DFT results

PtCu3Al8 [C222] (-0.75% biaxial strain in the (001) plane) was studied in DFT (PBEsol), where its cell length a equals 4.871 Å, its b-axis lattice constant equals 8.419 Å, its c lattice constant equals 8.647 Å, its crystallographic density D<sub>x</sub> equals 5.634 g/cm^3, its average nearest-neighbor distance ⟨d<sub>NN</sub>⟩ equals 2.523 Å and its d<sub>min</sub>(Pt–first shell) equals 2.435 Å.
BrCl<sub>2</sub>Sb<sub>3</sub>Zn<sub>6</sub> [P31m, trigonal] was studied in HSE03, where its calculated E<sub>g</sub> equals 0.0 eV.